Calculated properties

## MgSiO3 post-perovskite (space group Cmcm), Bi dopant on a Si site, 25% Bi-doped
r²SCAN results
average bond length at the dopant site (6 nearest neighbors): 2.366 Å
ΔV_atom/V_atom: 28.40 %

## Zr2Pd2Cu2GaAl (space group P-4m2), In dopant on a Pd site, 12.5% In-doped
r²SCAN results
a: 4.488 Å
c-axis length: 6.363 Å
average bond length at the dopant site (8 nearest neighbors): 2.872 Å
ΔV_atom/V_atom: 1.710 %

## CdGePAs (space group I2_12_12_1)
HSE results
formation energy: -0.2 eV atom⁻¹

## Hf2PtSe3Te3 (space group Cm), sheet, 2 layers
DFT-LDA results
remark: doubtful: the cells may differ in a second way, such as a distortion that only some of them made, so their differences needn't come from the stated change
theoretical band gap: 0.3 eV